DFT results

formula & space group & theory & remark & mixing energy relative to GeO$_2$ and SiO$_2$ in the P41212 structure [meV atom⁻¹] \\
\hline
ordered Si$_{0.25}$Ge$_{0.75}$O$_2$ & C2, #5 & PBEsol & doubtful: it includes the strain energy of another functional's geometry & 7.975 \\